HgZn2CdSe3Te (Cm, no. 8) / PET-OMAD-S (machine-learned potential) / shear modulus (Hill average) 19.37 GPa / Young's modulus (Hill average) 51.76 GPa / highest zone-centre vibration of the computed cell 199.5 cm⁻¹ / energy of mixing from CdHg3Se3Te and CdZn3Se3Te in the R3m structure 3.976 meV/atom / Poisson's ratio (Hill average) 0.336 / longitudinal speed of sound in a polycrystal 3.531 km/s